Simulation summary

| compound | symmetry | case | theory | surface energy γ [J/m2] |
|---|---|---|---|---|
| Li2O(001) slab | P42/mnm | 4.6 Å film | PBEsol | 1.3 |